Computed values

When SrY₂S₃ (112̄0) (space group No. 164) (5.9 Å thick) is calculated with r²SCAN, the E_vac − EF is 2.27 eV.

When Y₂ZnAl (110) (space group No. 123) (7.5 Å thick) is calculated with N12, the E_vac − EF is 3.37 eV.

When the (110) surface plane of selenium (Se) (space group No. 63) (8.7 Å thick) is calculated with HSEsol, the E_vac − EF is 5.05 eV. As measured, Se (grey, P3121) has a work function of 5.9 eV.

We ran GGA-PBEsol on the (110) surface of Ti5TaCo4 (space group P4/mmm) (4.2 Å film) and found that its E_vac − EF is 4.17 eV.

We ran HSE on CrPd₃Cu₃ (0001) (space group No. 176) (6.6 Å thick) (remark: not the ground state; doubtful: the cells may be in different spin or electronic states, so their differences needn't come from the stated change) and found that its E_vac − EF is 4.81 eV.

When TiPd₂Zn₃ (110) (space group No. 99) (6.7 Å thick) is calculated with GGA-PBEsol, the E_vac − EF is 4.59 eV.

When the (0001) surface of FeCu2Al4 (space group R-3m) (13.2 Å film) is calculated with GGA-PBEsol, the E_vac − EF is 4.30 eV.

We ran GGA-PBEsol on the (100) surface of LaRhGeO (space group P4/nmm) (10.3 Å film) and found that its E_vac − EF is 3.65 eV.